Simulation summary

Task: estimate the r2SCAN result for zincblende cadmium sulfide(1 1 0) (space group F$\bar{4}$3m, No. 216) (t$_{film}$ = 18.7 Å).
Answer: electron affinity 4.5 eV
Experiment gives CdS (P63mc) an electron affinity of 4.5 eV.

Task: estimate the SevenNet-l3i5 (machine-learned potential) result for $\mathrm{V_{Hf}}^{0}$ in Ba1 Hf1 O6 Sr1 Ti1 (space group F$\bar{4}$3m, No. 216) (pure-element reservoirs, 40-atom supercell).
Answer: formation energy 15.3 eV

Q: What does PBEsol give for Ge1 Mn3(0001) (space group P6$_{3}$/mmc, No. 194) (t$_{film}$ = 4.1 Å)?
A: The surface energy is 2.0 J/m2.

Task: estimate the PBEsol result for the (010) surface of LiInF4 (space group Pbcn) (11.7 Å film).
Answer: ionization energy 9.3 eV

Q: What does PET-MAD-S 1.6 (machine-learned potential) give for $\mathrm{V_{Te}}^{0}$ in Cd1 Se1 Te1 Zn1 (space group P3m1, No. 156) (pure-element reservoirs, 36-atom supercell)?
A: The formation energy is 3.3 eV.

Q: What does PBE give for Ag1 As1 Sr1(11$\bar{2}$0) (space group P6$_{3}$/mmc, No. 194) (t$_{film}$ = 4.4 Å)?
A: The ionization energy is 3.8 eV.

Task: estimate the LDA result for B1 yttrium nitride(1 1 0) (t$_{film}$ = 5.1 Å).
Answer: work function 3.2 eV

Q: What does HSE06 give for the (010) surface of SnPbSTe (space group Cm) (4.4 Å film)?
A: The electron affinity is 3.3 eV.